Calculated properties

Hf₂TaTi₃N₆ (space group R32, no. 155) by r²SCAN+SOC => density of electronic states g(E) within roughly 0.4 eV on either side of the Fermi level 0.353 states/eV per atom
1T-hafnium ditelluride (space group P3̄m1, no. 164) by SCAN => density of electronic states g(E) within roughly 0.4 eV on either side of the Fermi level 0.230 states/eV per atom
CsK₃Cu₃Ag (space group Pmm2, no. 25) by r2SCAN meta-GGA => density of electronic states g(E) within roughly 0.4 eV on either side of the Fermi level 0.355 states/eV per atom, Γ-point frequency of the computational cell's topmost phonon branch 233.4 cm-1, ΔE_mix vs. Pmm2 Cs₄Cu₃Ag and Pmm2 K₄Cu₃Ag 8.089 meV/atom
HfTa₂V₃C₆ (space group P4mm, no. 99) by SCAN+rVV10 => density of electronic states g(E) within roughly 0.4 eV on either side of the Fermi level 0.505 states/eV per atom
VW (space group Pm-3m), 1 + 1 superlattice by HSE06 hybrid DFT => density of electronic states g(E) within roughly 0.4 eV on either side of the Fermi level 0.739 states/eV per atom
hexagonal molybdenum phosphide by r²SCAN+rVV10 => density of electronic states g(E) within roughly 0.4 eV on either side of the Fermi level 0.385 states/eV per atom
Hf₄ZrS₉Te (space group P3m1, no. 156), uniaxial strain ε = +1.5% along [112̄0] by SCAN+rVV10 => density of electronic states g(E) within roughly 0.4 eV on either side of the Fermi level 0.188 states/eV per atom
Mn₄Zn₃GaPb₄ (space group Amm2, no. 38) by HSE06 hybrid DFT (remark: not the ground state) => density of electronic states g(E) within roughly 0.4 eV on either side of the Fermi level 0.336 states/eV per atom, spin polarization ratio near the Fermi energy -13.60 %, maximum site-projected spin moment 4.340 μ_B
TiPdSi (space group P-6m2) by r²SCAN+rVV10 => density of electronic states g(E) within roughly 0.4 eV on either side of the Fermi level 0.531 states/eV per atom, intraband plasma frequency ω_p (isotropic average) 3.863 eV, ħω_p,ab 2.773 eV, Drude plasma energy ħω_p along the c axis 5.421 eV, direction-averaged ρλ 15.93 10⁻¹⁶ Ω m², in-plane ρ_0 × λ (⊥ c) 28.51 10⁻¹⁶ Ω m²
SnPt₂S₂Te₄ (space group C2/m, no. 12) by r²SCAN+D3(BJ) => density of electronic states g(E) within roughly 0.4 eV on either side of the Fermi level 0.242 states/eV per atom, Γ-point frequency of the computational cell's topmost phonon branch 282.2 cm-1
MnPdNi₂ (space group C2/m, no. 12) by HSE03 (remark: doubtful: it relaxed to a cell whose proportions differ from the given one's by over 8%) => density of electronic states g(E) within roughly 0.4 eV on either side of the Fermi level 0.352 states/eV per atom, spin polarization ratio near the Fermi energy -32.17 %, maximum site-projected spin moment 4.255 μ_B
Mg3Sc6Hf2Ti (space group Cmmm) by r²SCAN+D3(BJ) => density of electronic states g(E) within roughly 0.4 eV on either side of the Fermi level 0.976 states/eV per atom, ΔE_mix vs. P4/mmm MgSc₂Hf and P4/mmm MgSc₂Ti 5.521 meV/atom
MoWFe₈ (space group Cmmm, no. 65) by r2SCAN meta-GGA => density of electronic states g(E) within roughly 0.4 eV on either side of the Fermi level 0.690 states/eV per atom, spin polarization ratio near the Fermi energy -5.42 %, Γ-point frequency of the computational cell's topmost phonon branch 310.8 cm-1, maximum site-projected spin moment 2.768 μ_B, ΔE_mix vs. I4/mmm MoFe₄ and I4/mmm WFe₄ 0.591 meV/atom
BaSrZnCd₃Al₂Si₂ (space group P1, no. 1) by HSE06 hybrid DFT => density of electronic states g(E) within roughly 0.4 eV on either side of the Fermi level 0.230 states/eV per atom, ΔE_mix vs. C2 Sr₂ZnCd₃Al₂Si₂ and C2 Ba₂ZnCd₃Al₂Si₂ 3.559 meV/atom
MoIr3 (space group Pm-3m) by r²SCAN-L => density of electronic states g(E) within roughly 0.4 eV on either side of the Fermi level 0.838 states/eV per atom
Hf₂ScCu₃Al₆ (space group C2/m, no. 12) by r2SCAN meta-GGA => density of electronic states g(E) within roughly 0.4 eV on either side of the Fermi level 0.373 states/eV per atom, Γ-point frequency of the computational cell's topmost phonon branch 392.8 cm-1, ΔE_mix vs. P4/mmm HfCuAl₂ and P4/mmm ScCuAl₂ -3.013 meV/atom
Nb₂Cu₃Ag (space group P6̄m2, no. 187) by r2SCAN meta-GGA => density of electronic states g(E) within roughly 0.4 eV on either side of the Fermi level 0.355 states/eV per atom, Γ-point frequency of the computational cell's topmost phonon branch 262.5 cm-1, ΔE_mix vs. P6/mmm NbCu₂ and P6/mmm NbAg₂ 42.95 meV/atom
WFe3Si2 (space group P4/mmm) by HSE03 => density of electronic states g(E) within roughly 0.4 eV on either side of the Fermi level 0.300 states/eV per atom
VCoAs (space group P4/nmm, no. 129) by DFT (PBEsol) => density of electronic states g(E) within roughly 0.4 eV on either side of the Fermi level 1.055 states/eV per atom, Γ-point frequency of the computational cell's topmost phonon branch 330.3 cm-1
CsCl-type TiRu by revTPSS => density of electronic states g(E) within roughly 0.4 eV on either side of the Fermi level 0.277 states/eV per atom
nickel trialuminide (NiAl₃) (space group P1̄, no. 2) by DFT-LDA => density of electronic states g(E) within roughly 0.4 eV on either side of the Fermi level 0.441 states/eV per atom
niobium dioxide (NbO₂) (space group P6₃/mmc, no. 194) by HSE06+D3(BJ) => density of electronic states g(E) within roughly 0.4 eV on either side of the Fermi level 0.551 states/eV per atom
La4Pt2SiGe5 (space group Fmm2) by DFT (PBEsol) => density of electronic states g(E) within roughly 0.4 eV on either side of the Fermi level 0.475 states/eV per atom, G_VRH 51.72 GPa, Young's modulus E in the Hill approximation 130.6 GPa, Γ-point frequency of the computational cell's topmost phonon branch 355.8 cm-1, ΔE_mix vs. Pmm2 La₂PtGe₃ and Pmm2 La₂PtSi₃ 0.785 meV/atom, ν_H 0.263
ScInTe₂ (space group C2/m, no. 12) by WC => density of electronic states g(E) within roughly 0.4 eV on either side of the Fermi level 0.352 states/eV per atom